optB86b-vdW run on 5-layer stack of InSe in AbbA BccB CaaC BccB AbbA stacking, stacking listed bottom to top, anions in uppercase (remark: not checked against measurements; sensitive to the choice of valence shells) finished: spacing between the facing atomic planes of layers 1 and 2 (from the bottom) = 3.010 Å, spacing between the facing atomic planes of layers 2 and 3 (from the bottom) = 3.007 Å, spacing between the facing atomic planes of layers 3 and 4 (from the bottom) = 3.007 Å, spacing between the facing atomic planes of layers 4 and 5 (from the bottom) = 3.010 Å
rev-vdW-DF2 run on 3-layer stack of α-In2Se3-type In2S3 (fourfold side up) in AcBbA BaCcB CbAaC stacking, stacking listed bottom to top, anions in uppercase (remark: not checked against measurements; rough, as the gap is nearly or fully closed) finished: spacing between the facing atomic planes of layers 1 and 2 (from the bottom) = 2.959 Å, spacing between the facing atomic planes of layers 2 and 3 (from the bottom) = 2.959 Å